Calculated properties

| crystal | case | functional | remark | result |
|---|---|---|---|---|
| 4H-SiC(0001), with one H on each top Si atom, after replacing 3.1 H per nm² by Cl | 0.98 nm² cell | r²SCAN+rVV10 | from a provisional projection; on the hexagonally stacked one of this polytype's two terraces | ⟨ICOHP⟩ of intact Si–C back bonds, before modification, surface Si sites taking up 1 added Cl -7.02 eV; ⟨ICOHP⟩ of intact Si–C backbonds, after modification, surface Si with 1 added Cl -7.20 eV |
| originally adsorbate-free diamond(100) with rows of non-buckled dimers in 2×1 order, with 19.8 Cl nm⁻² added by adsorption | 1.01 nm² slab cell | r²SCAN+rVV10 | a rebuilt layer, which a real surface needn't reach; from a provisional projection; r2SCAN+rVV10's magnetism here may be an artefact | ⟨ICOHP⟩ of intact C–C back bonds, before modification, surface C sites taking up 1 added Cl -11.30 eV; ⟨ICOHP⟩ of intact C–C backbonds, after modification, surface C with 1 added Cl -10.86 eV |